CoSi2 (space group Pnnm); DFT-LDA; DOS near E$_{F}$ (about ±0.4 eV) 0.447 states/eV per atom
Pd$_{9}$Pb$_{2}$Ge (space group P$\bar{3}$m1, trigonal); mBEEF; DOS near E$_{F}$ (about ±0.4 eV) 0.438 states/eV per atom